Calculated properties

compound & symmetry & case & functional & remark & ideal tensile strength (ITS) estimate at the critical strain from r2SCAN [GPa] \\
\hline
ZrO2 (zirconium dioxide) & Pca21, no. 29 & polar orthorhombic structure, axes b < c < a, in tension along [100], other stresses relaxed & HSE06 on r2SCAN geometries & the same calculation in r2SCAN missed its lab check; the functionals may not fail in the same way & 8.58 \\